Relaxed structures from a DFT study of the gas-phase ligand exchange Ti(CH3)F3 + Al(CH3)3 → Ti(CH3)2F2 + Al(CH3)2F

They can include metastable forms and fragments. Learned potentials proposed many of the starting structures.

The products' complex (1 Al, 4 C, 3 F, 12 H and 1 Ti atoms, singlet), relaxed in ωB97X-D3(BJ):
21
pbc="F F F"
Ti 1.329 -0.627 -0.385
C 0.89 -1.562 -2.141
H 1.758 -2.134 -2.502
H 0.047 -2.249 -1.954
H 0.583 -0.808 -2.883
F -0.333 0.539 -0.622
F 0.223 -0.827 1.257
F 2.544 -1.736 0.242
Al -1.212 0.253 0.93
C 2.491 1.008 -0.737
H 3.543 0.72 -0.885
H 2.408 1.675 0.139
H 2.101 1.532 -1.624
C -2.776 -0.853 0.609
H -3.598 -0.275 0.153
H -2.554 -1.694 -0.07
H -3.169 -1.285 1.545
C -1.087 1.832 2.054
H -1.348 1.608 3.103
H -0.069 2.258 2.055
H -1.772 2.628 1.717

The products' complex (1 Al, 4 C, 3 F, 12 H and 1 Ti atoms, singlet), relaxed in ωB97X-D3(BJ):
21
pbc="F F F"
Ti 0.908 0.137 -1.624
C -0.638 -0.472 -2.795
H -1.333 0.361 -2.975
H -1.144 -1.254 -2.199
H -0.268 -0.901 -3.737
F 2.042 -1.076 -2.236
F -0.463 1.198 -0.609
F 1.634 1.618 -2.217
Al -0.311 0.443 1.005
C -1.863 -0.695 1.314
H -1.741 -1.322 2.215
H -2.779 -0.099 1.463
H -2.058 -1.378 0.469
C 1.259 -0.855 0.387
H 2.337 -0.636 0.294
H 1.136 -0.995 1.48
H 1.085 -1.862 -0.026
C 0.434 1.741 2.25
H 1.355 2.207 1.86
H -0.278 2.558 2.457
H 0.686 1.284 3.223
